DFT results

C impurity on an interstitial site at the 35.4° Σ27 (1 -4 1)/(-11 -4 5) asymmetric boundary in bcc Mo, site at rank 7 of 67 in descending stability according to a machine-learned interatomic potential, solute atoms per area 0.79 nm⁻² by r2SCAN meta-GGA (remark: not checked against measurements) => segregation energy E_seg, referenced to the lowest-energy site in bulk Mo (negative means segregation is favorable) -2.06 eV